1. bare, unpassivated (-111) surface of the monoclinic polymorph of HfO2, Cl atom (in Cl2Hf; bonded to Hf) of the adsorbed product of the step HfCl3* → HfCl2* + Cl* (earlier: HfCl4 dissociates at its bond to Cl), areal coverage of 0.76 per square nanometer: r2SCAN on r2SCAN+rVV10 geometries (remark: the product may have lower forms) Bader charge of Cl (ground state) -0.62 e, Bader charge of Cl (with the core hole, counting its charge) 0.12 e, adsorbate's gain of Bader electrons with the core hole (which overstates the charge transfer) 0.28
2. cleavage of the In(NH2)–Cl bond in gas-phase InCl(NH2): ωB97M-V//ωB97X-D3(BJ) (remark: not checked against measurements) bond dissociation energy at 0 K 2.28 eV
3. zinc telluride (F-43m), P substituting for Te at the (111) coherent twin boundary, twinned by rotation, not reflection, net charge -1: PBEsol on r2SCAN geometries (remark: not checked against measurements) segregation energy (on the site nearest the fault plane, negative if bound, from the side of the polar fault on which the guest's energy is lower) 0.029 eV, segregation energy (on the lowest site near the fault, negative if bound, from the side of the polar fault on which the guest's energy is lower) 0.000 eV
4. gaseous C5Me5, name: pentamethylcyclopentadienyl radical: binary-encounter-Bethe (BEB) theory on Hartree-Fock orbitals with an ωB97M-V threshold (remark: not checked against measurements) total electron-impact ionization cross section at 8 eV 0.166 Å², total electron-impact ionization cross section at 10 eV 0.861 Å², total electron-impact ionization cross section at 12 eV 1.58 Å², total electron-impact ionization cross section at 15 eV 3.25 Å², total electron-impact ionization cross section at 20 eV 8.32 Å², total electron-impact ionization cross section at 30 eV 16.0 Å²
5. the reaction CoH(PF3)4(g) + 1/2 Si2Cl6(g) + H2(g) → CoSi(s) + 4 PF3(g) + 3 HCl(g): ωB97M(2) with measured sublimation enthalpies and rev-vdW-DF2's formation energy of the solid (remark: the same calculation in ωB97M-V missed its lab check) reaction enthalpy at 298 K 4.97 eV
6. P21/c ZrO2 with 6.25% of the cations replaced by Ge, coherent with the (111) plane of the polar phase at -1% biaxial strain, in its own most stable orientation, one SQS supercell (Zr30Ge2O64): r2SCAN (remark: not checked against measurements; the monoclinic phase is strongly distorted) energy relative to the polar Pca21 film -13.5 meV per formula unit
7. amorphous GaZnO_x (Ga/Zn = 5/1), Ga atom (bonded to 4 O; 3.66 Å from the defect) at an O vacancy holding one H (charge -1; as H on metal; the missing O was bonded to 2 Ga and 1 Zn; nearest metals Ga at 1.2 Å, Ga at 1.8 Å, Zn at 2.5 Å, Ga at 3.3 Å and Ga at 3.3 Å): HSE06 on r2SCAN geometries (remark: such values missed their lab check; a learned potential made the glass; metals trap two of the electrons, and in HSE06 such forms are almost never as stable as charge +1) quadrupole coupling C_Q of ⁷¹Ga 16.4 MHz
8. SrPb (Cmcm), geometry optimized at the r²SCAN level, axis convention c < a < b: LAK mean Fermi velocity 6.10 ×10⁵ m/s
9. crystalline silicon (Fd-3m) with 7.7×10²⁰ cm⁻³ of nitrogen impurities occupying 1.56% of the lattice sites, ordered doping, neutral 3m-symmetry centers, lattice parameters constrained to undoped r2SCAN values, excluding spin-orbit coupling: LAK on r2SCAN geometries (remark: not checked against measurements; another form is close in energy, and other methods may prefer it) shift on doping of the lowest level into which the conduction band edge splits (minority spin) -0.123 eV, spectral weight of the lowest level into which the conduction band edge splits (minority spin) 51 %, shift on doping of the second-lowest level into which the conduction band edge splits (minority spin) 0.121 eV, spectral weight of the second-lowest level into which the conduction band edge splits (minority spin) 21 %, shift on doping of the third-lowest level into which the conduction band edge splits (minority spin) 0.301 eV, spectral weight of the third-lowest level into which the conduction band edge splits (minority spin) 24 %
10. wurtzite aluminium nitride, C_N, spin magnetic moments of 2 and 1 μB in charge states +1 and 0, respectively: DD-r2SCAN (remark: such values missed their lab check) vertical emission energy if radiative (electron capture at charge +1) 4.56 eV, vertical photoionization energy (electron release from charge 0) 6.25 eV, vertical emission energy if radiative (hole capture at charge 0) 0.40 eV, vertical photoionization energy (hole release from charge +1) 2.09 eV
11. Mo(110) (clean surface), reaction Hf(NMe2)4 → C8H23HfN4* + H* (by C-H scission; Hf(NMe2)4 = tetrakis(dimethylamido)hafnium) at a full inhibitor layer of acetic acid (bound by AcOH → C2H3O* + O* + ½ H2; 3.9 per nm²), A = 1.54 nm² per cell: r2SCAN+rVV10 (remark: not checked against measurements; a product has no bond to the surface, and might desorb) reaction energy (from the separated reactants to the adsorbed products) -0.32 eV
12. Ge–Si bond cleavage in GeH2(OH)-SiH3 (a cluster model of SiGe) by OH⁻ in aqueous solution, with 3 extra explicit water molecules and 1 M etchant, via an associative route: ωB97M-V/C-PCM//B3LYP-D4 (remark: this method missed its lab check) Gibbs energy of the reactant complex relative to the separated reactants (25 °C) 10.6 kJ/mol, Gibbs energy of the first transition state relative to the separated reactants (Ge-O forms and H transfer, 25 °C) 36.1 kJ/mol, Gibbs energy of the first intermediate relative to the separated reactants (adduct, 25 °C) 25.4 kJ/mol, Gibbs energy of the second transition state relative to the separated reactants (Ge-Si breaks, 25 °C) 79.7 kJ/mol, Gibbs energy of the second intermediate relative to the separated reactants (with the bond broken and a new group on the center, 25 °C) 68.0 kJ/mol, Gibbs energy of the third transition state relative to the separated reactants (H transfer, 25 °C) 78.9 kJ/mol
13. formation of Al(N(CH3)3)* and H* from AlH(N(CH3)3)* on the (111) face of nickel: optB88-vdW//rev-vdW-DF2 (remark: the same calculation in rev-vdW-DF2 missed its lab check) activation barrier from the adsorbed reactant 0.03 eV
14. the reaction Al(CH3)Br* → AlBr* + CH3* on Al-terminated γ-TiAl(110): harmonic transition-state theory on r2SCAN+rVV10//rev-vdW-DF2 (remark: the same calculation in rev-vdW-DF2 missed its lab check on barriers; the slab's lower magnetic state isn't used) log10 of the forward rate constant in s⁻¹ (200 °C) 7.8, log10 of the forward rate constant in s⁻¹ (300 °C) 8.6, log10 of the forward rate constant in s⁻¹ (400 °C) 9.1, log10 of the backward rate constant in s⁻¹ (300 °C, per site at unit coverages) 11.7
15. In-Ga-Zn oxide (amorphous, 5:1:3 metal atomic ratio), Ga atom (bonded to 4 O; 3.30 Å from the defect) at interstitial H (charge -1; as a hydroxyl; nearest metals Zn at 2.4 Å, In at 2.5 Å, In at 2.6 Å, In at 2.9 Å and In at 3.1 Å): r2SCAN (remark: not checked against measurements; a learned potential made the glass; it may ionize in a larger cell; metals trap two of the electrons, and in HSE06 such forms are almost never as stable as charge +1; includes a lasting rearrangement of the glass; without the cell's charged background, about 0.2 eV higher per unit of positive charge; with the core hole its sign may differ) initial-state Ga 1s binding-energy shift (relative to its element's mean in the defect-free film) -0.16 eV, initial-state Ga 1s binding-energy shift (relative to the same atom without the defect) 0.27 eV
16. interstitial H at the interfaces of SiO2 with both polar surfaces of 4H-SiC, 4.6 Å into the 4H-SiC from interface 1, the Si face, (0001), of 4H-SiC against SiO2, bonded to 1 C + 1 Si at charge +1, bonded to 3 Si at charge -1, Fermi level at the VBM of 4H-SiC, against H2 molecules: r2SCAN (remark: one site in one model; not checked against measurements) formation energy (charge +1) 0.91 eV, formation energy (charge 0) 2.74 eV
17. the reaction W(CH3C(CH2)(CH3)N)((CH3)3CN)(N(CH3)2)2* → W((CH3)3CN)(N(CH3)2)2* + CH3C(CH2)(CH3)N* on W(110): rev-vdW-DF2 (remark: this method puts whole depositions too far uphill) reaction energy (each species adsorbed separately) -1.34 eV
18. O(2×2)/Ru(0001) surface with hcp-site O at 1/4 ML coverage, I atom (bonded to Hf, and to Ru of the surface) of intact adsorbed HfI4, areal coverage of 0.99 per square nanometer: r2SCAN ΔSCF on r2SCAN+rVV10 geometries (remark: its lab check passed, but had no case like this; partly dissociated, with a bond stretched by over 18%; a bond of the surface opens) core-level I 3d5/2 binding energy (from the Fermi level, calibrated to one measured line) 619.49 eV
19. clean TiN(100), reaction [C4H12NSi]* + Mo(NtBu)2(NMe2)2 → NMe2* + [C4H12NSi]Mo(NtBu)2(NMe2)* (Mo(NtBu)2(NMe2)2 = bis(tert-butylimido)bis(dimethylamido)molybdenum) at a full inhibitor layer of bis(dimethylamino)dimethylsilane (bound by SiMe2(NMe2)2 → SiC4H12N* + C2H6N*; 1.1 per nm²), supercell area 1.78 nm², p_gas = 10 Pa: transition-state theory on r2SCAN+rVV10 (remark: not checked against measurements; its electronic state is in doubt; other bonds change too; the product can fall back, so it assumes a further step that takes 1 s; with estimated vibrations) log10 of the net rate per site in s⁻¹, ignoring competing reactions (150 °C) -30.9, log10 of the net rate per site in s⁻¹, ignoring competing reactions (250 °C) -28.6, log10 of the net rate per site in s⁻¹, ignoring competing reactions (350 °C) -27.0
20. gas-phase dissociative ionization e⁻ + NiCl2(OMe2) → NiCl2 + Me2O⁺ + 2 e⁻: ωB97M-V//ωB97X-D3(BJ) (remark: not checked against measurements) thermochemical threshold energy at 0 K 10.64 eV
21. In-Ga-Zn oxide (amorphous, 2:1:1 metal atomic ratio), Ga atom (bonded to 4 O; 2.76 Å from the defect) at an O vacancy holding two H (charge 0; as two H on metals; the missing O was bonded to 1 In, 1 Ga and 1 Zn; nearest metals Zn at 1.5 Å, Ga at 2.0 Å, In at 2.2 Å, Ga at 2.8 Å and Zn at 3.7 Å): HSE06 on r2SCAN geometries (remark: such values missed their lab check; a learned potential made the glass) quadrupole coupling C_Q of ⁷¹Ga 23.2 MHz
22. interstitially incorporated Ru in amorphous Nb2O5, defect charge 0, energetically preferred site of each cell, arithmetic mean over cells: r2SCAN (remark: a learned potential made the glass) Bader charge of Ru 0.71 e, net spin moment 0 μB
23. gaseous RuHCl2, name: dichlorohydridoruthenium: CCSD(T)//ωB97X-D3(BJ) (remark: not checked against measurements) vertical ionization energy 9.97 eV, adiabatic ionization energy 9.71 eV, vertical electron affinity 2.38 eV, adiabatic electron affinity 2.53 eV, anion vertical detachment energy 2.69 eV
24. Si(100)-(2×1) with 0.5 ML OH and 0.5 ML H (one of each on every dimer, OH all on one side of the row), band of the rock of CH3 bonded to Si (the highest in wavenumber of 3 such; 3 modes per cell) at the reacting site after the step O-H* + SiMe3(NMe2) → O-SiMe3* + HNMe2, in-plane cell area of 1.2 nm²: rev-vdW-DF2 (remark: not checked against measurements; the product may have lower forms) infrared intensity (per cell, field normal to the surface) 61 km/mol